Computed values

O/Rh(110) penetration TS, O at 1.6 at./nm², between its strongest binding sites 0 to 2.15 Å and 2.15 to 4.3 Å under the surface by rev-vdW-DF2 → maximum atomic displacement d_max in the host 0.90 Å, elastic energy of the host crystal 2.52 eV
O in-diffusion saddle point for the Al termination of RuAl(100), O at 1.4 at./nm², between its strongest binding sites 0 to 2.15 Å and 2.15 to 4.3 Å under the surface by rev-vdW-DF2 → maximum atomic displacement d_max in the host 0.34 Å, elastic energy of the host crystal 1.75 eV
F/W(110) penetration TS, F at 1.8 at./nm², between its strongest binding sites 0 to 2.15 Å and 2.15 to 4.3 Å under the surface by rev-vdW-DF2 → maximum atomic displacement d_max in the host 0.36 Å, elastic energy of the host crystal 2.95 eV
transition state for diffusion of B into the Si-terminated tetragonal MoSi2(112) surface, B at 1.2 at./nm², between its strongest binding sites 0 to 2.15 Å and 2.15 to 4.3 Å under the surface by rev-vdW-DF2 → maximum atomic displacement d_max in the host 1.69 Å, elastic energy of the host crystal 2.56 eV
Cl/Cu(111), Cl at its most stable site, 2.0 atoms/nm² by rev-vdW-DF2 → maximum atomic displacement d_max in the host 0.07 Å, elastic energy of the host crystal 0.06 eV
atomic H on the stepped Ru(10-15) surface, H at its most stable site, 1.0 atoms/nm² by rev-vdW-DF2 → maximum atomic displacement d_max in the host 0.05 Å, elastic energy of the host crystal 0.03 eV
the transition state for diffusion of H into the Mo(110) surface, 1.8 H atoms/nm², between its most stable site up to 2.15 Å deep and that 2.15 to 4.3 Å deep by rev-vdW-DF2 → maximum atomic displacement d_max in the host 0.13 Å, elastic energy of the host crystal 0.31 eV
Ta(110) with subsurface interstitial N, N: 1.6 at./nm², strongest-binding site ≤ 2.15 Å deep by rev-vdW-DF2 → maximum atomic displacement d_max in the host 0.58 Å, elastic energy of the host crystal 1.03 eV
Pt(111) with subsurface interstitial H, H: 2.1 at./nm², strongest-binding site ≤ 2.15 Å deep by rev-vdW-DF2 → maximum atomic displacement d_max in the host 0.38 Å, elastic energy of the host crystal 0.35 eV
O in-diffusion saddle point for the Si termination of NiSi2(111), O coverage 5.9 nm⁻² (3 per cell), least strongly bound atom between its lowest-energy surface and subsurface (depth ≤ 2.58 Å) sites, others stay on the surface by rev-vdW-DF2 (remark: the layer reconstructs the surface, and other reconstructions may be lower; the saddle leads to a state with a displaced host atom) → maximum host displacement Δr_max due to all O atoms in the cell 1.60 Å, host-lattice strain energy per cell due to all O atoms 2.52 eV
atomic F on the Si-terminated C54-TiSi2(111) surface, axes a < b < c, 1.5 F atoms/nm², most stable site by rev-vdW-DF2 (remark: the clean surface is partly reconstructed) → maximum atomic displacement d_max in the host 0.30 Å, elastic energy of the host crystal 0.16 eV
subsurface O interstitial in RhAl(110) (Al/Rh termination), oxygen overlayer of 5.3 atoms/nm² (4 per cell), most loosely bound atom at its most stable interstitial site 2.15–4.3 Å deep, others left adsorbed by rev-vdW-DF2 → maximum host displacement Δr_max due to all O atoms in the cell 0.63 Å, host-lattice strain energy per cell due to all O atoms 2.58 eV
transition state for diffusion of Cl into the Al-terminated θ-CuAl2(001) surface, Cl at 1.4 at./nm², between its strongest binding sites 0 to 2.15 Å and 2.15 to 4.3 Å under the surface by rev-vdW-DF2 → maximum atomic displacement d_max in the host 1.03 Å, elastic energy of the host crystal 1.97 eV
H/Ir(111) penetration TS, the most weakly bound atom of an adsorbed layer of 15.5 H atoms/nm² (9 per cell), with the others left on the surface, between its most stable site up to 2.15 Å deep and that 2.15 to 4.3 Å deep by rev-vdW-DF2 → maximum host displacement Δr_max due to all H atoms in the cell 0.14 Å, host-lattice strain energy per cell due to all H atoms 0.71 eV
subsurface B interstitial in CoSi(100) (Co/Si termination), B: 1.3 at./nm², strongest-binding site ≤ 2.15 Å deep by rev-vdW-DF2 (remark: a host atom moved far off its site; metastable, as a structure with a displaced host atom lies lower) → maximum atomic displacement d_max in the host 1.32 Å, elastic energy of the host crystal 2.32 eV
O in-diffusion saddle point for the Al termination of Al3Ta(110), the most weakly bound atom of an adsorbed layer of 4.3 O atoms/nm² (3 per cell), with the others left on the surface, between its most stable site up to 2.15 Å deep and that 2.15 to 5 Å deep by rev-vdW-DF2 → maximum host displacement Δr_max due to all O atoms in the cell 0.39 Å, host-lattice strain energy per cell due to all O atoms 1.39 eV
TS for H penetration into the Al/Ni-terminated NiAl(110) surface, H coverage 10.0 nm⁻² (7 per cell), least strongly bound atom between its lowest-energy surface and subsurface (depth ≤ 2.15 Å) sites, others stay on the surface by rev-vdW-DF2 → maximum host displacement Δr_max due to all H atoms in the cell 0.36 Å, host-lattice strain energy per cell due to all H atoms 0.94 eV
TS for O penetration into the Al/Sc-terminated Al3Sc(111) surface, the most weakly bound atom of an adsorbed layer of 4.6 O atoms/nm² (4 per cell), with the others left on the surface, between its most stable site up to 2.15 Å deep and that 2.15 to 4.3 Å deep by rev-vdW-DF2 → maximum host displacement Δr_max due to all O atoms in the cell 0.30 Å, host-lattice strain energy per cell due to all O atoms 0.85 eV
atomic H on the ferromagnetic Ni(111) surface, H at its most stable site, 2.1 atoms/nm² by rev-vdW-DF2 → maximum atomic displacement d_max in the host 0.04 Å, elastic energy of the host crystal 0.01 eV
atomic H on the Si-terminated Mo3Si(110) surface, 1.5 H atoms/nm², most stable site by rev-vdW-DF2 → maximum atomic displacement d_max in the host 0.15 Å, elastic energy of the host crystal 0.13 eV
subsurface B interstitial in NiSi(111) (Ni/Si termination), axes b < a < c, 1.3 B atoms/nm², most stable site 2.15 to 4.3 Å deep by rev-vdW-DF2 → maximum atomic displacement d_max in the host 0.32 Å, elastic energy of the host crystal 0.60 eV
interstitial oxygen just below the silicon-terminated (112) surface of tetragonal WSi2, O adlayer at 4.8 at./nm² (4 at./cell), most weakly held atom buried at its energetically preferred site no more than 2.15 Å down, rest of the layer still on the surface by rev-vdW-DF2 → maximum host displacement Δr_max due to all O atoms in the cell 0.77 Å, host-lattice strain energy per cell due to all O atoms 1.73 eV
subsurface interstitial O under the Ni-terminated δ-Ni2Si(100) surface, axes b < a < c, the most weakly bound atom of an adsorbed layer of 9.6 O atoms/nm² (5 per cell), with the others left on the surface, most stable site up to 2.15 Å deep by rev-vdW-DF2 (remark: a host atom moved far off its site; metastable, as a structure with a displaced host atom lies lower) → maximum host displacement Δr_max due to all O atoms in the cell 1.02 Å, host-lattice strain energy per cell due to all O atoms 3.25 eV
C/Nb(110) penetration TS, C at 1.6 at./nm², between its strongest binding sites on the surface and within 2.15 Å below it by rev-vdW-DF2 → maximum atomic displacement d_max in the host 0.38 Å, elastic energy of the host crystal 0.71 eV